DFT results

FeS₁₄Si₂Y₆ (space group #143); r2SCAN meta-GGA; G-modulus: 29.4 GPa; elastic modulus: 77.7 GPa; Poisson's ratio ν: 0.32; D_calc: 3.82 g/cm^3; bulk modulus B: 70.4 GPa; universal anisotropy index A^U: 0.86
CaLaRh2As2 (space group Imm2); r2SCAN meta-GGA; λ_dip (reflectance): 700 nm; reflectivity at the dip: 50 %
Ti2Cr3Si (space group R-3m); r2SCAN meta-GGA; average atomic basin volume of titanium from Bader analysis: 10.6 Å^3; average atomic basin volume of chromium from Bader analysis: 13.7 Å^3; average atomic basin volume of silicon from Bader analysis: 17.1 Å^3
FeRuScTa (space group #99); r2SCAN meta-GGA; formation energy per atom: -0.35 eV per atom